{"compound": "amorphous InGaZnO4 (cooled at 270 K/ps)", "system": "Ga atom (bonded to 4 O; 3.09 Å from the defect) at interstitial H (charge -1; as a hydroxyl; nearest metals Zn at 2.5 Å, In at 2.7 Å, Ga at 2.9 Å, In at 3.0 Å and In at 3.0 Å)", "method": "HSE06 on r2SCAN geometries", "remark": "such values missed their lab check; a learned potential made the glass; it may ionize in a larger cell; metals trap two of the electrons, and in HSE06 such forms are almost never as stable as charge +1", "gallium-71 quadrupolar coupling C_Q [MHz]": -19.2}